Simulation summary

Formula  Case  Method  Remark  Result
decomposition of adsorbed OCCH₂CC(O)O to adsorbed CH₂CC(O)O and adsorbed CO on the Ir(100) surface  -  harmonic transition-state theory on r2SCAN+rVV10//rev-vdW-DF2  the same calculation in rev-vdW-DF2 missed its lab check on barriers  log10 k_f(200 °C) in s⁻¹ 5.8; log10 k_f(300 °C) in s⁻¹ 7.2; log10 k_f(400 °C) in s⁻¹ 8.2; lg(k_rev/s⁻¹) at 300 °C, site-normalised, unit coverages -2.2
*MoO₂Cl₂ → *MoOCl₂ + *O on Mo(321) predosed with silicon to 5.4 atoms nm⁻²  simulation cell of 1.11 nm² in the surface plane  harmonic transition-state theory on RPBE//rev-vdW-DF2  it may split as it lands; may be too fast, as any rise to the separated fragments isn't counted  log10 k_f(200 °C) in s⁻¹ 7.7; log10 k_f(300 °C) in s⁻¹ 8.5; log10 k_f(400 °C) in s⁻¹ 9.1
reaction Rh(C2H4)2(acac)* → Rh(C2H4)2* + acac* on Rh(211) precovered with 1.7 acac per nm²  1.78 nm² cell, acac: acetylacetonate  harmonic transition-state theory on r2SCAN+rVV10//rev-vdW-DF2  the same calculation in rev-vdW-DF2 missed its lab check on clean surfaces' barriers; a lower path may have been missed; DFT didn't follow the whole path; the slab's lower magnetic state isn't used; may be too fast, as any rise to the separated fragments isn't counted  log10 k_f(200 °C) in s⁻¹ 8.3; log10 k_f(300 °C) in s⁻¹ 9.4; log10 k_f(400 °C) in s⁻¹ 10.1
the reaction SiBr2Cl* → SiBrCl* + Br* on Mo/Si-terminated tetragonal MoSi2(110)  -  harmonic transition-state theory on optB88-vdW//rev-vdW-DF2  the same calculation in rev-vdW-DF2 missed its lab check on barriers  log10 k_f(200 °C) in s⁻¹ 10.6; log10 k_f(300 °C) in s⁻¹ 10.9; log10 k_f(400 °C) in s⁻¹ 11.2; lg(k_rev/s⁻¹) at 300 °C, site-normalised, unit coverages 10.2
the reaction Si2Cl6* → 2 SiCl3* on Ni/Si-terminated NiSi(111) precovered with 1.9 Me-amd per nm²  1.54 nm² cell, Me-amd: N,N'-dimethylacetamidinate  harmonic transition-state theory on optB88-vdW//rev-vdW-DF2  the same calculation in rev-vdW-DF2 missed its lab check on clean surfaces' barriers; the search may have missed a lower arrangement of the layer; only an estimate, as no saddle converged; may be too fast, as any rise to the separated fragments isn't counted  log10 k_f(200 °C) in s⁻¹ 5.2; log10 k_f(300 °C) in s⁻¹ 6.5; log10 k_f(400 °C) in s⁻¹ 7.3; decadic logarithm of the reactive sticking coefficient at 300 °C in the absence of blocking by the layer -2.9
reaction Al(CH3CH(CH2)CH3)3* → Al(CH3CH(CH2)CH3)2* + CH3CH(CH2)CH3* on Al/Ni-terminated NiAl(110) precovered with 2.4 Me-amd per nm²  1.64 nm² cell, Me-amd: N,N'-dimethylacetamidinate  harmonic transition-state theory on RPBE//rev-vdW-DF2  it may split as it lands; the layer rearranges into a higher form than its reference, and a lower one may exist; may be too fast, as any rise to the separated fragments isn't counted; the reactant is unbound in this method, so this means little  log10 k_f(200 °C) in s⁻¹ -31.2; log10 k_f(300 °C) in s⁻¹ -24.1; log10 k_f(400 °C) in s⁻¹ -19.1
bond-breaking step that turns adsorbed AlH₂F into adsorbed AlHF plus hydrogen adatom on Al/Ru-terminated RuAl(110)  -  harmonic transition-state theory on r2SCAN+rVV10//rev-vdW-DF2  the same calculation in rev-vdW-DF2 missed its lab check on barriers; the slab's lower magnetic state isn't used  log10 k_f(200 °C) in s⁻¹ 12.5; log10 k_f(300 °C) in s⁻¹ 12.6; log10 k_f(400 °C) in s⁻¹ 12.7; log10 of the probability of reaction per surface impingement from the gas at 300 °C 0.0
the reaction CH3OH* → CH2OH* + H* on Ru(0001) precovered with 1.9 (MeCp) per nm²  1.59 nm² cell  harmonic transition-state theory on RPBE//rev-vdW-DF2  -  log10 k_f(200 °C) in s⁻¹ 4.0; log10 k_f(300 °C) in s⁻¹ 5.4; log10 k_f(400 °C) in s⁻¹ 6.4; lg(k_rev/s⁻¹) at 300 °C, site-normalised, unit coverages 6.2